Computed values

PBEsol gives the (11-20) surface of LaNiCuGa in R3m (10.5 Å film) a work function of 3.7 eV.
PBEsol+DMFT gives Na replacing Li in LiFeTi<sub>2</sub>O<sub>6</sub> in R3, no. 146 (1 out of 4) (remark: not the ground state) a largest lasting moment of a d shell in the paramagnet of 4.668 μB and a largest instantaneous moment of a d shell of 4.701 μB.